With optB88-vdW, we obtain for LaIr2SnSb (Cmme) a density of states within about 0.4 eV of the Fermi energy of 0.632 states/eV per atom.

Calculations on HfTi3Cr2Ir2 (I4mm) with MACE-MPA-0 (machine-learned potential) yield an E_form of -0.49 eV/atom.

With HSE06+D3(BJ), we obtain for V3O7 (Pmmn) (remark: doubtful) a theoretical widest gap in the density of states around EF of 1.889 eV.

Calculations on Se substituting for Ta in M-type GdTaO4 (C2/c) (1 in 4) with DSH (remark: doubtful) yield a theoretical widest gap in the density of states around EF of 3.137 eV.

With r2SCAN, we obtain for manganese at the niobium position (12-fold site) in Be2Nb3 (P4/mbm) (1 in every 18 substituted) an energy of substitution of 0.55 eV.

With SOGGA, we obtain for LiAg3Cl4 (I-42m) a volume of 23.7 Å³/atom.

Calculations on the neutral copper self-interstitial in Na5CuO2Te (P4/mmm) (36-atom simulation cell) with r2SCAN+D4 yield a cell spin magnetic moment of 1 μB and a maximum local spin moment of 0.315 μB.

Calculations on Hf substituting for Zr in Zr2GaN (P63/mmc) (1 in 16) with r2SCAN+SOC yield an energy of substitution of 0.11 eV.

With M06-SX, we obtain for a neutral arsenic-on-aluminum antisite defect in Ga4AlP2As3 (Imm2) (50-atom simulation cell) a theoretical widest gap in the density of states around EF of 1.216 eV and a theoretical HOMO-LUMO gap of 1.216 eV.

With PBEsol, we obtain for BaPd2GeAs (I4/mmm) (remark: doubtful) a density of states within about 0.2 eV of the Fermi energy of 0.399 states/eV per atom.

Calculations on the (110) surface of Pd3Se (Cmcm) (4.5 Å film) with PBEsol yield a work function φ of 4.66 eV.

With PET-OMat-S (machine-learned potential), we obtain for the (100) face of GdCo2B2C (I4/mmm) (3.5-Å-thick slab) a surface formation energy of 2.13 J/m².

With PBEsol, we obtain for PtSbAs (P21/c) a volume of 20.9 Å³/atom.

Calculations on Sr substituting for Nb in Nb2AlC MAX phase (P63/mmc) (1 in 16) with HSE12s yield a density of states within about 0.4 eV of the Fermi energy of 0.299 states/eV per atom.

With r2SCAN, we obtain for a neutral silicon monovacancy (next to 4 Mo, 5 Si and 1 W) in HfWMo2Si8 (Cmmm) (24-atom simulation cell) a mean outward displacement of first-shell atoms from the defect site of -0.035 angstrom and a max. displacement of host atoms of 0.142 angstrom.

With r2SCAN+rVV10, we obtain for a neutral cobalt-on-niobium antisite defect in NbCoTe2 (P3m1) (36-atom simulation cell) a mean outward displacement of first-shell atoms from the defect site of 0.024 angstrom and a max. displacement of host atoms of 0.087 angstrom.

With PBEsol, we obtain for a neutral sulfur monovacancy in RbAg2PS2Se2 (C2) (32-atom simulation cell) a theoretical widest gap in the density of states around EF of 0.892 eV and a theoretical HOMO-LUMO gap of 0.892 eV.

With HSE06, we obtain for the (101) face of IrRh4In5 (P4/mmm) (12.2-Å-thick slab) a density of states within about 0.2 eV of the Fermi energy of 0.352 states/eV per atom.

Calculations on RbNaPtF6 (P312) with r2SCAN yield a lattice constant a of 5.670 angstrom and a unit cell dimension c of 5.911 angstrom.

With PBEsol, we obtain for the (110) face of Pd4NiIn5 (P4/mmm) (6.8-Å-thick slab) a theoretical E_gap of 0.00 eV.

Calculations on a (10-10)-oriented film of YbZnPb (ca. 8 Å thick) with HSE12 yield a work function φ of 4.20 eV.

With PBEsol, we obtain for Ca5Au4In (P4/mmm) (remark: without LO-TO splitting) a maximum zone-center phonon frequency (no LO-TO splitting) of 204 cm^-1.

Calculations on RuTlF6 (R-3m) with optPBE-vdW yield an electron effective mass m* of 1.98 m_e.

Calculations on barium at the lanthanum position in monoclinic LaTaO4 (1 in every 4 substituted) with HSE06 yield a theoretical widest gap in the density of states around EF of 2.584 eV, a theoretical HOMO-LUMO gap of 2.220 eV, a cell spin magnetic moment of 1 μB and a maximum local spin moment of 0.563 μB.